First-principles data

Within LDA (VWN), Ta3W2Ru5 (space group P2/m) (at 8 GPa) is found to have a density of states within about 0.2 eV of the Fermi level of 0.620 states/eV per atom.